AlWTi (#42) (under uniaxial strain of -2.4% in the [010] direction) was studied in LDA, where its density of states within about 0.2 eV of the Fermi level equals 0.836 states/eV per atom.